Computed values

[rev-vdW-DF2//r²SCAN+rVV10] initially clean Ru(0001) after adsorption of 7.9 O atoms per nm², in-plane supercell area: 0.76 nm2 (remark: r2SCAN+rVV10 missed its lab check on level shifts): work function = 5.97 eV, change in work function from the unmodified surface = 0.74 eV
[rev-vdW-DF2] NH3/Mo(321), periodic surface cell of 1.11 square nanometres (remark: at best metastable in rev-vdW-DF2): work function (9.0 per nm²) = 2.37 eV, mean Bader charge per adsorbate (9.0 per nm²) = -0.12 e
[r²SCAN+rVV10] pseudomorphic W film on Nb(100), 3 monolayers: work function = 4.07 eV, shortest distance from the first layer to substrate Nb = 2.79 Å, Bader charge per atom of the first layer = -0.33 e, magnitude of the top layer's Hirshfeld spin moment per atom = 0.65 μB, top layer's d-band centre relative to the Fermi level = 0.12 eV
[r²SCAN+rVV10] pseudomorphic Rh film on Pt(110), 2 monolayers (remark: the slab's magnetism may be an artefact): work function = 4.61 eV, shortest distance from the first layer to substrate Pt = 2.80 Å, Bader charge per atom of the first layer = 0.11 e, magnitude of the top layer's Hirshfeld spin moment per atom = 1.34 μB, top layer's d-band centre relative to the Fermi level = -1.76 eV